{"formula": "Cu2BeSiS3Se", "sg": "Cm", "xc": "DFT-HSE06", "calculated smallest valence-to-conduction band gap at the same k-point [eV]": 2.542}
{"formula": "trigonal LiNbO3", "case": "+1.2% shear strain between [0001] and [1-100]", "xc": "DFT-HSE06", "calculated smallest valence-to-conduction band gap at the same k-point [eV]": 5.050, "expt.": "unstrained LiNbO3 (R3c): smallest direct gap 4.3 eV (single crystal, 298 K, direct transition)"}
{"formula": "MgZnS2", "sg": "P3m1", "case": "+1% uniaxial strain along [1-100]", "xc": "DFT-HSE06", "calculated smallest valence-to-conduction band gap at the same k-point [eV]": 3.620}
{"formula": "SrLa2TiO6", "sg": "R-3", "xc": "evGW0@r²SCAN", "calculated smallest valence-to-conduction band gap at the same k-point [eV]": 5.864}
{"formula": "LiAgB2Te4", "sg": "I-4", "xc": "DD-r²SCANH", "calculated smallest valence-to-conduction band gap at the same k-point [eV]": 2.251}
{"formula": "K2BaMgP2", "sg": "P-4m2", "xc": "GW (G0W0@HSE06)", "calculated smallest valence-to-conduction band gap at the same k-point [eV]": 1.557}
{"formula": "ScGa2AlN4", "sg": "Cmmm", "case": "+2% biaxial strain in the (010) plane", "xc": "DFT-HSE06", "calculated smallest valence-to-conduction band gap at the same k-point [eV]": 1.657, "strain energy per atom [meV/atom]": 8.260, "direction-averaged in-plane stress σ_ip (positive for tension) [GPa]": 6.662}
{"formula": "ScSbO4", "sg": "Cmmm", "case": "-0.8% uniaxial strain along [010]", "xc": "LMBJ", "calculated smallest valence-to-conduction band gap at the same k-point [eV]": 3.417}
{"formula": "Sc2InGa3N6", "sg": "P-3m1", "xc": "r²SCANh", "calculated smallest valence-to-conduction band gap at the same k-point [eV]": 2.927}
{"formula": "Al7P2Sb5", "sg": "R3m", "case": "on the lattice of Ga7P2Sb5", "xc": "HISS+SOC", "calculated smallest valence-to-conduction band gap at the same k-point [eV]": 1.028}
{"formula": "Y2O2Se", "sg": "P-3m1", "case": "+2.4% biaxial strain in the (0001) plane", "xc": "DFT-HSE06", "calculated smallest valence-to-conduction band gap at the same k-point [eV]": 3.539}
{"formula": "CdAl2O4", "sg": "P-42m", "case": "on the lattice of CdGa2O4", "xc": "DFT-r2SCAN", "calculated smallest valence-to-conduction band gap at the same k-point [eV]": 2.715}